{"compound": "bare (-111) surface of monoclinic HfO2", "system": "C atom (in C3H9Si; bonded to 3 H and Si; one of 3 alike) of the adsorbed product of the step SiMe3(NMe2) → SiMe3* + NMe2*, coverage 0.76 per nm²", "method": "PBEsol ΔSCF on r²SCAN+rVV10 geometries", "remark": "not checked against measurements; the product may have lower forms", "C 1s core-level shift relative to C bonded to 3 H and one Si in gas-phase SiMe3(NMe2) [eV]": -0.27}
{"compound": "amorphous SiO2 surface at a coverage of 4.1 OH per nm²", "system": "C atom (in C6H14NSi; bonded to 3 H and Si; one of 2 alike) of the adsorbed product of the step O-H* + SiMe3(NC4H8) → O-SiMe2(NC4H8)* + CH4, coverage 0.69 per nm²", "method": "r²SCAN ΔSCF on r²SCAN+rVV10 geometries", "remark": "not checked against measurements; one small patch, and a learned potential made the glass; the surface is metastable, as it has a lower form; the product may have lower forms", "core-level C 1s binding-energy shift (relative to C bonded to 3 H and Si in gaseous SiMe3(NC4H8)) [eV]": 0.29, "initial-state part of the C 1s shift (relative to C bonded to 3 H and Si in gaseous SiMe3(NC4H8)) [eV]": 0.83, "final-state (screening) part of the C 1s shift (relative to C bonded to 3 H and Si in gaseous SiMe3(NC4H8)) [eV]": -0.54}
{"compound": "diamond cubic Si", "system": "chlorine interstitial adjacent to a substitutional carbon dopant, charge +1, atom: C with 4 Si at 1.93 to 2.03 Å, part of the defect", "method": "PBEsol ΔSCF on r²SCAN geometries", "remark": "such values missed their lab check; one k-point can split like atoms by about 0.3 eV", "C 1s core-level shift with respect to C_Si in the 0 charge state [eV]": 0.25}
{"compound": "bare Mo(110) slab", "system": "C atom (bonded to 2 H and C, and to 2 Mo of the surface) of intact adsorbed C2H4, coverage 0.89 per nm²", "method": "RPBE ΔSCF on r²SCAN+rVV10 geometries", "remark": "not checked against measurements; at best metastable, as a reacted form is lower", "chemical shift of the carbon 1s binding energy relative to C with 2 H and one C as neighbours in C2H4 vapour after adding the work function of the surface without adsorbate [eV]": -2.35}
{"compound": "Ru(0001), with a quarter layer of O in hcp hollows (2×2)", "system": "C atom (bonded to H, O and 2 C) of intact adsorbed iPrOH, coverage 0.99 per nm²", "method": "RPBE ΔSCF on r²SCAN+rVV10 geometries", "remark": "not checked against measurements", "core-level C 1s binding-energy shift (relative to C bonded to H, O and 2 C in gaseous iPrOH, after adding the adsorbate-free surface's work function) [eV]": -0.72}
{"compound": "bare α-Al2O3(0001)", "system": "C atom (in C2H3O2; bonded to 2 O and C) of reacted acetic acid (split into C2H3O2 (on Al) and H (on O)), coverage 0.73 per nm²", "method": "HSE06 ΔSCF on r²SCAN+rVV10 geometries", "remark": "not checked against measurements; other products may be lower; less sure, as electrons probably drifted into a level that the hole pulls down", "BE(C 1s) − BE(C 1s, C bonded to 2 O and C in AcOH gas) [eV]": -1.19}
{"compound": "clean RuAl(110) slab", "system": "C atom (bonded to 3 H and Al, and to Ru of the surface) of intact adsorbed AlMe2(OiPr), coverage 1.00 per nm²", "method": "RPBE ΔSCF on r²SCAN+rVV10 geometries", "remark": "not checked against measurements; at best metastable, as a reacted form is lower", "C 1s binding energy shift relative to C bonded to 3 H and Al in gas-phase dimethylaluminum isopropoxide, after adding the work function of the adsorbate-free surface [eV]": -1.31}
{"compound": "clean NiAl(110) slab", "system": "C atom (bonded to 2 H, C and S) of intact adsorbed EtSH, coverage 1.08 per nm²", "method": "RPBE ΔSCF on r²SCAN+rVV10 geometries", "remark": "not checked against measurements", "core-level C 1s binding-energy shift (relative to C bonded to 2 H, C and S in gaseous EtSH, after adding the adsorbate-free surface's work function) [eV]": -1.53}
{"compound": "bare Ir(111) slab", "system": "C atom (bonded to H, 2 C and Ru, and to Ir of the surface) of intact adsorbed Ru(EtCp)2, coverage 0.98 per nm²", "method": "r²SCAN ΔSCF on r²SCAN+rVV10 geometries", "remark": "not checked against measurements; partly dissociated, with a bond stretched by over 18%; at best metastable, as a reacted form is lower", "C 1s binding energy shift relative to C bonded to H, 2 C and Ru in gas-phase Ru(EtCp)2 (1.43, 1.43 and 2.18 Å from its heavy neighbors), with the adsorbate-free surface's work function added [eV]": 0.73, "initial-state part of the C 1s shift (relative to C bonded to H, 2 C and Ru in gaseous Ru(EtCp)2, 1.43, 1.43 and 2.18 Å from its heavy neighbours, after adding the adsorbate-free surface's work function) [eV]": 2.87, "final-state (screening) part of the C 1s shift (relative to C bonded to H, 2 C and Ru in gaseous Ru(EtCp)2, 1.43, 1.43 and 2.18 Å from its heavy neighbours, after adding the adsorbate-free surface's work function) [eV]": -2.14}